{"compound": "Be2CuAlTe4", "space_group": "#121", "method": "GAM", "calculated lowest direct band-gap energy E_dir [eV]": 1.877}
{"compound": "AlHf4N4", "space_group": "#87", "system": "under 4 GPa", "method": "r2SCAN", "unit-cell parameter a [Å]": 6.951, "lattice parameter c [Å]": 4.486, "mass per unit volume [g/cm^3]": 12.21, "average nearest-neighbor distance ⟨dNN⟩ [Å]": 2.143, "shortest Al–X distance (X in the first shell) [Å]": 2.112, "maximum first-shell bond length around aluminum [Å]": 2.112}
{"compound": "KMg4SbBi2", "space_group": "#123", "method": "LDA", "directional harmonic mean hole mass ⟨1/mh*⟩⁻¹ [mₑ]": 0.292}
{"compound": "TaNb3As2P2", "space_group": "#8", "system": "(001) biaxial strain, ε = -3.6%", "method": "r2SCAN", "mean atomic volume [Å3/atom]": 16.0}
{"compound": "YAgGa2Al", "space_group": "F222", "method": "PBEsol", "mean atomic volume [Å3/atom]": 18.5}
{"compound": "α-VIr", "space_group": "Cmmm", "method": "HISS+SOC", "calculated band-gap energy [eV]": 0.00}
{"compound": "Cs4Na2PAs", "space_group": "#187", "method": "r2SCAN", "formation energy [eV/atom]": -0.41}
{"compound": "AgMnInSe3", "space_group": "P1", "method": "PBEsol", "formation energy [eV/atom]": -0.33}